Computed values

compound, space group, system, functional, remark, result
BaScTe2F, P4/mmm, -, PET-MAD-S 1.6 (machine-learned potential), -, arithmetic mean of the Voigt and Reuss shear moduli 33.60 GPa; E_VRH 83.28 GPa; elastic constant C11 106.7 GPa; elastic constant C12 29.79 GPa; elastic constant C13 18.58 GPa; elastic constant C33 132.4 GPa
Zr4SbC2As, P-6m2, -, AM05, -, E_f -0.97 eV per atom
BeZn2S3, Imm2, -, r²SCAN, -, unit-cell edge length a 3.675 Å; lattice parameter b 11.04 Å; cell parameter along the c axis 5.240 Å; crystal density 3.686 g/cc; mean nearest-neighbour distance 2.186 Å
Mg4CuGa, I422, (100) plane strained biaxially by -3%, r²SCAN+SOC, -, density of states within about 0.2 eV of the Fermi energy 0.345 states/eV per atom; mean in-plane stress (negative in compression) -1.915 GPa
InGa2P3, I-4m2, at 2 GPa, GGA-PBEsol, without LO-TO splitting, maximum zone-center phonon frequency (no LO-TO splitting) 367 cm-1
ZrCo2P2, P-3m1, -, r²SCAN+rVV10, -, density of states within about 0.2 eV of the Fermi energy 0.808 states/eV per atom
TaNb2AsSb2, Imm2, -, HSE, -, cell volume per atom 19.7 Å³ per atom
CsNiH, Cmcm, -, HSE, doubtful, theoretical bandgap energy 0.64 eV
BaCuP, I41md, -, PET-OMat-S (machine-learned potential), -, arithmetic mean of the Voigt and Reuss shear moduli 29.59 GPa; E_VRH 75.96 GPa; elastic constant C11 94.32 GPa; elastic constant C12 40.11 GPa; elastic constant C13 34.20 GPa; elastic constant C33 122.5 GPa
Bi4O4TeS, Cmmm, -, DFT-LDA, -, cell volume per atom 18.4 Å³ per atom
HfRhPdCu, Pmmm, -, GGA-PBEsol, -, bulk modulus 202 GPa
GaAl3SbAs3, R3m, -, GW (G0W0 from HSE06), -, theoretical lowest direct bandgap 1.763 eV
FePd2Cu, P4/mmm, "ε_[001] = +1.5%, uniaxial", HISS, doubtful: it relaxed to a cell whose proportions differ from the given one's by over 8%, density of states within about 0.2 eV of the Fermi energy 0.201 states/eV per atom; spin polarization near the Fermi level -9.37 %; max. atomic spin moment ms 3.639 μ_B; axial stress under uniaxial loading (tensile positive) 3.904 GPa
Cd2Al2Se3Te2, P-3m1, -, rVV10, -, E_f -0.53 eV per atom
MoNb2N3, P63/mmc, -, GGA-PBEsol, -, bulk resistivity at room temperature 30.0 μΩ-cm
ZrAgGa2, P4/mmm, at 6 GPa, r²SCAN, -, frequency of the lowest Γ-point optical mode (negative values denote imaginary frequencies) 100.9 cm-1